Computed values

crystal & system & theory & shortest bond from adsorbate Sn to surface Cu [Å] \\
\hline
SnI4 adsorbed on the clean Cu(111) surface & coverage 1.14 per nm², reacted: split into SnI2 (on Cu) and 2 × I (on Cu), 2 I-Sn bonds opened & vdW-DF2 & 2.78 \\